DFT results

Calculations on BaCd2S3 in Cmmm with PBE+rVV10L yield a DOS within ~0.2 eV of EF of 0.098 states/eV per atom.

Calculations on Ta6CN2 in P312 ((10-10) biaxial strain, ε = +1.6%) with BLYP yield a DOS within ~0.2 eV of EF of 0.310 states/eV per atom, a total energy per atom referenced to zero strain of 10.39 meV per atom and a mean in-plane stress σ∥ (positive = tensile) of 7.010 GPa.

With DFT (PBEsol), we obtain for Ni2InBi in P4mm (at 12 GPa) a DOS within ~0.2 eV of EF of 0.385 states/eV per atom and a Fermi-surface average of vF of 5.704 10⁵ m/s.

With DFT (PBEsol), we obtain for HfVNbN3 in Imm2 (same cell size and shape as HfTiNbN3) a DOS within ~0.2 eV of EF of 0.449 states/eV per atom.

With r2SCAN meta-GGA, we obtain for Ta2Nb3C2N3 in Amm2 ((001) biaxial strain, ε = +1.2%) a DOS within ~0.2 eV of EF of 0.493 states/eV per atom, a total energy per atom referenced to zero strain of 6.835 meV per atom and a mean in-plane stress σ∥ (positive = tensile) of 8.238 GPa.

With DFT-LDA, we obtain for IrPtSi2 in Pmc2_1 a DOS within ~0.2 eV of EF of 0.149 states/eV per atom.

Calculations on TiNb2TaC4 in P2/m (-0.8% biaxial strain in the (010) plane) with optB86b-vdW yield a DOS within ~0.2 eV of EF of 0.355 states/eV per atom.

Calculations on CuInO2 in P4mm with r²SCAN+rVV10 yield a DOS within ~0.2 eV of EF of 0.282 states/eV per atom and a Fermi-surface average of vF of 5.817 10⁵ m/s.

With DFT-LDA, we obtain for CuInAl in Fmmm a DOS within ~0.2 eV of EF of 0.343 states/eV per atom.

Calculations on TaNbN2 in Cm with DFT (PBE) yield a DOS within ~0.2 eV of EF of 0.253 states/eV per atom.

With DFT (PBEsol), we obtain for Pt2Pd3Ge2Sn3 in P3m1 a DOS within ~0.2 eV of EF of 0.460 states/eV per atom.

With DFT-LDA, we obtain for AsNiSe3 in C2/m (at 4.5 GPa) a DOS within ~0.2 eV of EF of 0.600 states/eV per atom.

Calculations on AlB3As4 in Imm2 with rev-vdW-DF2 (remark: doubtful) yield a DOS within ~0.2 eV of EF of 0.057 states/eV per atom.

With r2SCAN meta-GGA, we obtain for Ca3Pb in Pm-3m (-0.8% [001] uniaxial strain) (remark: doubtful) a DOS within ~0.2 eV of EF of 0.140 states/eV per atom.

Calculations on WHfO4 in Cmmm (+1.2% biaxial strain in the (001) plane) with DFT (PBE) yield a DOS within ~0.2 eV of EF of 0.737 states/eV per atom, a total energy per atom referenced to zero strain of 2.788 meV per atom and a mean in-plane stress σ∥ (positive = tensile) of 3.521 GPa.

Calculations on R8 Ge in R-3 with r2SCAN meta-GGA yield a DOS within ~0.2 eV of EF of 0.068 states/eV per atom and a ΔE relative to P63/mmc of 166.0 meV per atom.